Ba2LiScO4 (P4/mmm), -1% (001) biaxial strain
functional: RPBE
harmonic average of the effective mass of holes over crystal directions: 0.946 mₑ

CaIn2AsP (P6_3mc)
functional: DFT (PBE)
unit-cell parameter a: 4.140 Å
c-axis length: 17.74 Å
theoretical density: 4.736 g/cm³
mean nearest-neighbour distance: 2.739 Å